First-principles data

WSSe (Cm), two-dimensional (2D) nanosheet, thickness of 2 layers by optB86b-vdW (remark: doubtful) -> EA 4.12 eV